{"compound": "Ti4Co3IrSb4", "space_group": "No. 215", "method": "r2SCAN", "mean atomic volume [Å^3/atom]": 17.4}